Calculated properties

Q: What does r2SCAN give for ordered CdTe₀.₅Se₀.₅ [P4̄m2, no. 115]?
A: The electronic permittivity by r2SCAN is 7.11.

Q: What does r2SCAN give for BiSb3Te6 [R3m]?
A: The electronic permittivity by r2SCAN is 33.29.

Q: What does r2SCAN give for AgZnGaTe3 [Cm]?
A: The electronic permittivity by r2SCAN is 9.54.

Q: What does r2SCAN give for NbCuK₂Se₄ [Fddd, no. 70]?
A: The electronic permittivity by r2SCAN is 5.06.

Q: What does r2SCAN give for CdAg₂SiTe₃Se [Cm, no. 8]?
A: The electronic permittivity by r2SCAN is 8.82.

Q: What does r2SCAN give for Cu2BeSnS4 [I-42m]?
A: The electronic permittivity by r2SCAN is 8.95.

Task: estimate the r2SCAN result for SrAl2Sb2O7 [R32].
Answer: electronic permittivity by r2SCAN 3.30

Q: What does r2SCAN give for Al₂AgNaSe₄ [I4̄, no. 82]?
A: The electronic permittivity by r2SCAN is 5.12.

Q: What does r2SCAN give for Bi₂SrO₄ [C2/m, no. 12]?
A: The electronic permittivity by r2SCAN is 4.66.

Q: What does r2SCAN give for K₂SiTe₅ [I4/mcm, no. 140]?
A: The electronic permittivity by r2SCAN is 15.86.

Task: estimate the r2SCAN result for TiGa₂₄Si₇C₈N₂₄ [Cm, no. 8].
Answer: electronic permittivity by r2SCAN 5.79

Task: estimate the r2SCAN result for AgIrS2 [R-3m].
Answer: electronic permittivity by r2SCAN 10.75

Task: estimate the r2SCAN result for BiAl₇C₃₂N₁₆H₃₂Br₂₄ [C2, no. 5].
Answer: electronic permittivity by r2SCAN 3.11

Task: estimate the r2SCAN result for praseodymium oxytelluride (Pr₂O₂Te) [I4/mmm, no. 139].
Answer: electronic permittivity by r2SCAN 6.23

Q: What does r2SCAN give for Sr3Sc4O9 [R3]?
A: The electronic permittivity by r2SCAN is 4.01.

Task: estimate the r2SCAN result for K2Zn3Se4 [Ibam].
Answer: electronic permittivity by r2SCAN 4.78

Q: What does r2SCAN give for Ba₂SiSe₂S₂ [P2₁/m, no. 11]?
A: The electronic permittivity by r2SCAN is 4.70.

Q: What does r2SCAN give for Rb2SrBr4 [Cmce]?
A: The electronic permittivity by r2SCAN is 2.47.

Task: estimate the r2SCAN result for SnBaLi₂S₄ [I4̄2m, no. 121].
Answer: electronic permittivity by r2SCAN 4.62

Task: estimate the r2SCAN result for ordered Mg₀.₅Hg₀.₅Se [I4̄2d, no. 122].
Answer: electronic permittivity by r2SCAN 6.49

Q: What does r2SCAN give for SnCd₄Mg₁₁Te₁₆ [I4̄2m, no. 121]?
A: The electronic permittivity by r2SCAN is 5.86.

Q: What does r2SCAN give for ZnInAsTe [R3m]?
A: The electronic permittivity by r2SCAN is 10.36.

Task: estimate the r2SCAN result for Mo₅Bi₁₄O₃₆ [C2, no. 5].
Answer: electronic permittivity by r2SCAN 5.34

Task: estimate the r2SCAN result for ZrCuCsSe₃ [Cmcm, no. 63].
Answer: electronic permittivity by r2SCAN 8.32

Task: estimate the r2SCAN result for GaRbTe₂ [I4/mcm, no. 140].
Answer: electronic permittivity by r2SCAN 6.39

Task: estimate the r2SCAN result for ScBi₃O₆ [R3̄, no. 148].
Answer: electronic permittivity by r2SCAN 5.44

Task: estimate the r2SCAN result for In5As3Se3 [Pmm2].
Answer: electronic permittivity by r2SCAN 9.13

Q: What does r2SCAN give for monticellite (CaMgSiO4) [Pnma]?
A: The electronic permittivity by r2SCAN is 2.75.

Q: What does r2SCAN give for ordered BeSiAs₀.₅P₁.₅ [C2, no. 5]?
A: The electronic permittivity by r2SCAN is 8.94.

Q: What does r2SCAN give for rubidium hexafluorohafnate(IV) (Rb₂HfF₆) [P3̄m1, no. 164]?
A: The electronic permittivity by r2SCAN is 2.13.

Q: What does r2SCAN give for 2H delafossite silver aluminium oxide?
A: The electronic permittivity by r2SCAN is 5.31.

Q: What does r2SCAN give for RbLaW2O8 [C2/m]?
A: The electronic permittivity by r2SCAN is 3.86.